Simulation summary

Within PET-MAD-S 1.6 (machine-learned potential), Sr$_{2}$Ca$_{2}$SbBiSe in No. 107 is found to have a lowest optical phonon frequency at Γ (imaginary shown as negative) of 28.94 1/cm.
BaSrZrMnO6 in F-43m (spins 120° spiral) was studied in DFT-HSE06, where its net spin moment equals 0.0 μ_B/atom.
BaFe$_{2}$P$_{4}$O$_{14}$ in No. 15 was studied in PBEsol+SOC (remark: not the ground state), where its maximum site-projected spin moment equals 4.086 Bohr magnetons and its maximum absolute site-resolved orbital moment m$_{orb}$ equals 0.018 Bohr magnetons.
Within DFT-HSE06, Li$_{2}$Ta$_{2}$Se$_{3}$S in No. 156 is found to have a formation enthalpy of -1.2 eV per atom.
Cs$_{2}$SnCl$_{4}$I$_{2}$ in No. 139 was studied in DFT-HSE06, where its calculated minimum direct energy gap equals 2.603 eV.
NbPd2 in Immm (at 12 GPa) was studied in SevenNet-l3i5 (machine-learned potential), where its average volume per atom equals 15 Å³ per atom.
Within MS-PBEl, YSiGe in P6/mmm (remark: doubtful: it includes the strain energy of another functional's geometry) is found to have a formation enthalpy of -0.5 eV per atom.
Within DFT-PBEsol, TiRhCoGa in No. 119 is found to have a calculated E$_{gap}$ of 0.0 eV.
Within DFT-r2SCAN, La3Cu4Si4 in I-43m (remark: doubtful: this method may have relaxed the cell to another structure than the given one) is found to have an electronic density of states near the Fermi level (within about 0.4 eV) of 0.405 states/eV per atom.
IrSb$_{2}$ in No. 225 was studied in DFT-r2SCAN, where its average volume per atom equals 22 Å³ per atom.
Within WC, MgHg2ZnS4 in R3m is found to have a hole conductivity effective mass (directional harmonic mean) of 0.227 m_e.
Sr2HFBr2 in P-4m2 was studied in DFT-HSE06, where its calculated density equals 4.455 g cm⁻³, its nearest-neighbor distance averaged over all atoms equals 2.749 Å, its a equals 4.225 Å, its c equals 7.413 Å and its Sr-site bond length averaged over the 4 nearest neighbours equals 2.510 Å.
SnSi$_{4}$ in No. 44 was studied in DFT (LDA) (remark: doubtful: it includes the strain energy of another functional's geometry), where its formation enthalpy equals 0.1 eV per atom.
Within DFT (LDA), InAlSb$_{2}$ in No. 186 is found to have an electronic density of states near the Fermi level (within about 0.2 eV) of 0.356 states/eV per atom.
Within DFT-PBEsol, CuZnGa$_{2}$ in No. 63 is found to have a lowest optical phonon frequency at Γ (imaginary shown as negative) of 64.45 1/cm.
Nb3P4 in Immm was studied in DFT-HSE06, where its formation enthalpy equals -0.3 eV per atom.
PbGe3 in I-42d was studied in PET-OMat-S (machine-learned potential), where its average volume per atom equals 28 Å³ per atom.
Within DFT-HSE06, L12 TiNi$_{3}$ in No. 221 (remark: doubtful: it includes the strain energy of another functional's geometry) is found to have an energy relative to the P63/mmc phase of 19.77 meV/atom.
TaCoPt2Al4 in P4/mmm was studied in DFT-PBEsol, where its formation enthalpy equals -0.6 eV per atom.
Within PET-OMat-S (machine-learned potential), NbMo3Co3 in P-6m2 (-1.5% uniaxial strain along [11-20]) is found to have a strain energy per atom of 3.176 meV/atom and a longitudinal stress in uniaxial tension (+) or compression (−) of -5.005 GPa.
Within SevenNet-l3i5 (machine-learned potential), NaInCr2O8 in C2/m is found to have a bulk elastic modulus of 29 GPa.
ZnWN$_{2}$ in No. 186 (at p = 20 GPa) was studied in DFT-r2SCAN, where its a equals 2.854 Å, its c equals 11.29 Å, its calculated density equals 11.55 g cm⁻³, its nearest-neighbor distance averaged over all atoms equals 1.947 Å, its shortest bond length from W to its first coordination sphere equals 2.048 Å and its maximum distance from W to its first-shell neighbors equals 2.124 Å.
Cu$_{2}$NiSiSe$_{4}$ in No. 31 was studied in MACE-MPA-0 (machine-learned potential), where its G$_{Hill}$ equals 21.51 GPa, its Young's modulus E in the Hill approximation equals 58.08 GPa, its VRH Poisson's ratio equals 0.350, its polycrystalline longitudinal sound velocity equals 4.191 km/s, its polycrystalline shear wave velocity equals 2.013 km/s and its elastic Debye temperature θ$_{D}$ equals 245.3 K.
Within DFT-r2SCAN, Mo$_{2}$Ni$_{3}$Au$_{3}$ in No. 59 is found to have a formation enthalpy of 0.2 eV per atom.
Within MACE-MPA-0 (machine-learned potential), Ir$_{3}$Ge$_{4}$ in No. 166 is found to have a formation enthalpy of -0.2 eV per atom.
Within DFT-HSE06, Pb$_{4}$GeS$_{5}$ in No. 79 is found to have a calculated E$_{gap}$ of 1.1 eV.
W$_{2}$N$_{3}$Br$_{3}$ in No. 6 was studied in rVV10, where its lowest optical phonon frequency at Γ (imaginary shown as negative) equals -93.54 1/cm.
Ga$_{3}$Al$_{2}$N$_{4}$Sb in No. 8 (+1% biaxial strain parallel to (001)) was studied in DFT-PBEsol, where its maximum distance from N to its first-shell neighbors equals 2.062 Å and its (001) out-of-plane strain equals -1.008 %.
Within DFT-r2SCAN, Hf$_{3}$MoN$_{3}$ in No. 160 (at p = 3 GPa) is found to have an electronic density of states near the Fermi level (within about 0.2 eV) of 0.669 states/eV per atom.
CaC2-type yttrium dicarbide ([100]–[001] shear strain: +5.4%) was studied in DFT (LDA), where its electronic density of states near the Fermi level (within about 0.2 eV) equals 0.262 states/eV per atom and its mean Fermi speed equals 9.109 10⁵ m/s.
InScN2 in Pmc21 was studied in PET-OMAD-S (machine-learned potential), where its average volume per atom equals 15 Å³ per atom.
Within SevenNet-0 (machine-learned potential), Fe7Ni in I4/mmm is found to have an average volume per atom of 12 Å³ per atom.